First-principles data

Compound, Symmetry, Method, Result
La2Ni4CuGa3, P-4m2, DFT (r2SCAN), average Bader volume of La 21.0 Å^3; average Bader volume of Ni 16.0 Å^3; average Bader volume of Cu 15.2 Å^3; average Bader volume of Ga 16.5 Å^3
IrMgO6Pt, P-31c, DFT (r2SCAN), average Bader volume of Mg 5.0 Å^3; average Bader volume of Pt 12.2 Å^3; average Bader volume of Ir 10.7 Å^3; average Bader volume of O 12.0 Å^3
Ni4Zn9, I-43m, DFT (r2SCAN), average Bader volume of Ni 11.7 Å^3; average Bader volume of Zn 13.3 Å^3
C10H22N2O4Zn, C2/c, r²SCAN+rVV10, average Bader volume of N 8.8 Å^3; average Bader volume of H 6.3 Å^3; average Bader volume of Zn 10.4 Å^3; average Bader volume of C 8.1 Å^3; average Bader volume of O 16.8 Å^3
Se2SrTe, Cmc21, r²SCAN+rVV10, average Bader volume of Sr 19.5 Å^3; average Bader volume of Te 34.6 Å^3; average Bader volume of Se 35.4 Å^3
KLuW2O8, C2/c, DFT (r2SCAN), average Bader volume of K 17.9 Å^3; average Bader volume of Lu 11.7 Å^3; average Bader volume of W 9.1 Å^3; average Bader volume of O 13.3 Å^3
As4Ca3Pd2Rh2, P-3m1, DFT (r2SCAN), average Bader volume of Ca 13.8 Å^3; average Bader volume of Rh 20.9 Å^3; average Bader volume of Pd 23.3 Å^3; average Bader volume of As 24.2 Å^3
C10H7ClN2O2, P21, r²SCAN+rVV10, average Bader volume of C 9.1 Å^3; average Bader volume of H 5.4 Å^3; average Bader volume of O 16.7 Å^3; average Bader volume of N 14.9 Å^3; average Bader volume of Cl 28.4 Å^3
BaIn4, P-1, DFT (r2SCAN), average Bader volume of Ba 28.8 Å^3; average Bader volume of In 30.2 Å^3
La3CBi, Cmmm, r²SCAN+rVV10, average Bader volume of La 25.8 Å^3; average Bader volume of C 17.9 Å^3; average Bader volume of Bi 46.2 Å^3
Fe4Pd15Sb, P4/mmm, DFT (r2SCAN), average Bader volume of Fe 10.9 Å^3; average Bader volume of Pd 15.7 Å^3; average Bader volume of Sb 16.8 Å^3
F6HfLiTl, P-31c, DFT (r2SCAN), average Bader volume of Li 3.0 Å^3; average Bader volume of Tl 32.1 Å^3; average Bader volume of Hf 9.8 Å^3; average Bader volume of F 16.7 Å^3
Cr3Mn3Te8, R-3m, r²SCAN+rVV10, average Bader volume of Mn 15.8 Å^3; average Bader volume of Cr 12.5 Å^3; average Bader volume of Te 37.0 Å^3
Ir4MgZn8, I4/mmm, DFT (r2SCAN), average Bader volume of Mg 6.6 Å^3; average Bader volume of Ir 21.2 Å^3; average Bader volume of Zn 13.7 Å^3
Ag3CsHo2Te5, Cmcm, r²SCAN+rVV10, average Bader volume of Cs 36.7 Å^3; average Bader volume of Ag 22.9 Å^3; average Bader volume of Ho 17.4 Å^3; average Bader volume of Te 39.4 Å^3
N7NaP4, C2/c, DFT (r2SCAN), average Bader volume of Na 8.7 Å^3; average Bader volume of P 3.4 Å^3; average Bader volume of N 15.7 Å^3
Bi2NiSc4, I4/mcm, DFT (r2SCAN), average Bader volume of Sc 13.0 Å^3; average Bader volume of Ni 24.9 Å^3; average Bader volume of Bi 44.2 Å^3
CuIn2NaTe4, I-4, r²SCAN+rVV10, average Bader volume of Na 10.3 Å^3; average Bader volume of Cu 17.7 Å^3; average Bader volume of In 25.4 Å^3; average Bader volume of Te 47.1 Å^3
Au2La5Ni, Pbam, DFT (r2SCAN), average Bader volume of La 27.2 Å^3; average Bader volume of Ni 26.1 Å^3; average Bader volume of Au 36.5 Å^3
FeO12P4, P-1, r²SCAN+U, average Bader volume of Fe 7.4 Å^3; average Bader volume of P 2.9 Å^3; average Bader volume of O 16.3 Å^3
Au2In2Y, Pmmn, DFT (r2SCAN), average Bader volume of Y 15.8 Å^3; average Bader volume of Au 27.3 Å^3; average Bader volume of In 23.0 Å^3
KPdSe3U, Cmcm, r²SCAN+rVV10, average Bader volume of K 20.6 Å^3; average Bader volume of Pd 20.3 Å^3; average Bader volume of U 19.7 Å^3; average Bader volume of Se 30.9 Å^3
AlGa2Pd6, P42/mnm, DFT (r2SCAN), average Bader volume of Pd 16.9 Å^3; average Bader volume of Ga 11.6 Å^3; average Bader volume of Al 5.2 Å^3
C2H5N11O2, P-1, r²SCAN+rVV10, average Bader volume of C 5.1 Å^3; average Bader volume of H 2.4 Å^3; average Bader volume of O 15.8 Å^3; average Bader volume of N 12.6 Å^3